Computed values

When an O atom (bonded to 2 In and 1 Zn at 1.85 to 2.08 Å) in amorphous InGaZnO4 (defect-free, quenched sample 4) is calculated with r2SCAN (remark: such values missed their lab check; a learned potential made the glass), the C_Q(¹⁷O) is 4.57 MHz and the electric-field-gradient (EFG) asymmetry η is 0.55.